As$_2$SbSc$_6$Se$_3$ in C2/m
functional: HISS+SOC
calculated band-gap energy: 0.00 eV

I$_6$RbSr$_2$Tl in R3
functional: PBEsol
direction-averaged hole mass m$_h$ (harmonic mean): 1.885 m_e
isotropic shear modulus μ (Hill approximation): 4.01 GPa
VRH-averaged elastic modulus E: 11.06 GPa
C11: 22.20 GPa
C12: 15.20 GPa
C13: 12.60 GPa